Simulation summary

Sr2RhZn3Ge4 in P-4m2, No. 115
functional: DFT-r2SCAN
EFG V_zz (Sr): -1.19 ×10²¹ V/m²
η_Q(Sr): 0.54
unsigned quadrupole coupling constant (QCC) of Sr: 8.77 MHz
highest Sr NQR frequency: 1.43 MHz

CsSrRhO3 in C2/m
functional: DFT-r2SCAN
atomic volume: 18.1 Å³ per atom

Eu2Sn3O8 in C2/m, No. 12
functional: DFT-r2SCAN
D(E_F): 0.46 per eV per atom

Tl3Hg2Cl7 in I4/mmm, No. 139
functional: r2SCAN+rVV10 shifted to the HSE06 gap
static refractive index n(0): 2.10
high-frequency relative permittivity: 4.39
RI at 589 nm: 2.22
static electronic birefringence: 0.091
589 nm birefringence: 0.131
direct optical absorption onset E_onset at 1 μm⁻¹: 2.45 eV

Cs2KNp3S8 in R3m, No. 160
functional: r2SCAN+rVV10
m_e* (∥ ab): 2.8 m0

LaFeSn2 in P-1
functional: DFT-r2SCAN
DOS(E_F) (with SOC): 0.38 per eV per atom

TbCo4B4 in P42/nmc
functional: DFT-r2SCAN
K_0: 236 GPa

In5Ga2Bi2 in Cmce, No. 64
functional: r2SCAN+rVV10
unsigned quadrupole coupling constant (QCC) of Bi: 44.7 MHz
highest Bi NQR frequency: 7.24 MHz

Cs3NaHg2F9 in P-3m1, No. 164
functional: DFT-r2SCAN
heat of formation: -2.32 eV/atom

Ca2Pt2GaGe3 in Cm, No. 8
functional: DFT-r2SCAN
ε_2 at 0.5 eV excluding the intraband (Drude) term: 47
ε_2 at 0.75 eV excluding the intraband (Drude) term: 36
ε_2 at 1 eV excluding the intraband (Drude) term: 26
ε_2 at 1.25 eV excluding the intraband (Drude) term: 17
ε_2 at 1.5 eV excluding the intraband (Drude) term: 15
ε_2 at 2 eV excluding the intraband (Drude) term: 14

ScNiIrSn in F-43m, No. 216
functional: DFT-r2SCAN
mean Bader effective charge Q_B of Sc: 1.57 e
mean Bader effective charge Q_B of Ni: -0.31 e
mean Bader effective charge Q_B of Ir: -1.66 e
mean Bader effective charge Q_B of Sn: 0.40 e

MgZr3N in Pm-3m, No. 221
functional: DFT-r2SCAN
unscreened Drude plasma energy: 3.72 eV
lowest plasmon energy: 13.16 eV
solar-weighted absorptance of an optically thick sample: 46 %
visible light transmission (VLT) through a 10 nm film: 24 %
mean imaginary part of the interband dielectric function from 800 to 2500 nm: 27

K2PdH6 in Fm-3m, No. 225
functional: r2SCAN + spin-orbit coupling
valence-band spin-splitting energy: 0.00 meV
α (VB spin splitting): 0.00 eV Å
energy separation of the spin-split conduction bands: 0.00 meV
conduction band spin splitting parameter α_c: 0.00 eV Å

V15Al in Pm-3m
functional: DFT-r2SCAN
heat of formation: -0.05 eV/atom

K5UO5 in C2/m, No. 12
functional: r2SCAN+U
electron DOS mass m_de: 0.93 m0
N_c at 300 K: 2.3e+19 per cm³
CB1–CB2 separation within the CBM spin channel: 1.12 eV
m_h* (DOS): 31 m0
N_v at 300 K: 4.4e+21 per cm³
energy separation to the next valence band of the same spin: 1.24 eV

SrRhCuSb2 in P4/nmm
functional: DFT-r2SCAN
n(Rh 4d) per atom summed over filled states: 8.6
occupied Rh 4d band centre relative to E_F: -2.65 eV
n(Cu 3d) per atom summed over filled states: 9.8
occupied Cu 3d band centre relative to E_F: -2.94 eV
n(Sb 5s) per atom summed over filled states: 1.7
occupied Sb 5s band centre relative to E_F: -9.81 eV

CrRh2Te4 in C2/m
functional: DFT-r2SCAN
Cr 3d projected DOS at the Fermi level (states/eV per Cr atom): 0.52
Rh 4d projected DOS at the Fermi level (states/eV per Rh atom): 0.30
Te 5s projected DOS at the Fermi level (states/eV per Te atom): 0.032
Te 5p projected DOS at the Fermi level (states/eV per Te atom): 0.24

LaMnO4 in P21/c, No. 14
functional: r2SCAN+U
CBM effective mass: 4.20 m0

Y15HfO24 in C2, No. 5
functional: DFT-HSE06
calculated single-spin-channel band gap: 5.63 eV

Ag3MnI2F6 in C2/m, No. 12
functional: DFT-r2SCAN
⟨μ_spin(Mn)⟩ including induced moments: 2.64 μB

ScCoRuSi2 in I-4m2
functional: DFT-r2SCAN
ρλ figure of merit along the worst transport axis: 16.4 ×10⁻¹⁶ Ω m²

HfMnAs2 in P-6m2, No. 187
functional: DFT-r2SCAN
Drude plasma frequency: 2.51 eV
RMS Fermi velocity: 3.25 ×10⁵ m/s
electrical resistivity times electron MFP: 27.4 ×10⁻¹⁶ Ω m²
minimum plasma frequency: 1.70 eV
plasma frequency along the direction where it is highest: 2.84 eV
ρλ along the most favorable axis: 21.7 ×10⁻¹⁶ Ω m²

NbFeGa in Imma, No. 74
functional: DFT-r2SCAN
ε′(633 nm): 1.1
imaginary part of the relative permittivity at 633 nm: 23

Nb2Ni3Cu in P63/mmc, No. 194
functional: DFT-r2SCAN
volume-normalised absorption cross-section of a small spherical particle in water over 400–700 nm: 12 μm²/μm³
volume-normalised absorption cross-section of a small spherical particle in water over 700–1350 nm: 2.9 μm²/μm³